Calculated properties

Ga3In2ScO9 (P6_3cm, hexagonal) by DFT-r2SCAN => bulk modulus B_0 190 GPa
PtNiO4 (P4_122, tetragonal) by r²SCAN+U => bulk modulus B_0 112 GPa
KNbB2O6 (R-3, rhombohedral) by DFT-r2SCAN => bulk modulus B_0 58 GPa
CuNaO2 (C2/m, monoclinic) by r²SCAN+rVV10 => bulk modulus B_0 78 GPa
SmBiAl2Mo2O12 (P21) by DFT-r2SCAN => bulk modulus B_0 162 GPa
Ir3Si (I4/mcm, tetragonal) by DFT-r2SCAN => bulk modulus B_0 321 GPa
PdCu3Bi2O7 (P2/m, monoclinic) by DFT-r2SCAN => bulk modulus B_0 143 GPa
TaW2C2 (R-3m) by DFT-r2SCAN => bulk modulus B_0 337 GPa
AlZnCs2As2Br (I-4m2, tetragonal) by DFT-r2SCAN => bulk modulus B_0 28 GPa
δ-NiIn (Pm-3m) by DFT-r2SCAN => bulk modulus B_0 137 GPa
MoO3 (R3c, rhombohedral) by DFT-r2SCAN => bulk modulus B_0 34 GPa
LaTmSc2O6 (Pmc21) by DFT-r2SCAN => bulk modulus B_0 173 GPa